compound & system & theory & remark & result \\
\hline
a-SiO₂ terminated by OH at an areal density of 4.1 nm⁻² & band of the symmetric C-H stretch of CH3 bonded to Si (2 modes per cell) at the reacting site after the step O-H* + O-SiMe2(NMe2)* → (O)2SiMe2* + HNMe2 (earlier: SiMe2(NMe2)2 binds at O-H and loses NMe2 as HNMe2), 1.5 nm² cell & PBEsol & such values missed their lab check in r2SCAN+rVV10; one small patch, and a learned potential made the glass; the product may have lower forms & intensity-weighted mean harmonic frequency 2956 1/cm \\
Si & pair made of interstitial carbon and a substitutional gold atom, charge -2, Cs symmetry, local vibrational mode: the 2nd highest of 2 & PBEsol at r²SCAN's lattice & - & harmonic vibrational frequency (64-site supercell, single k-point) 694 1/cm \\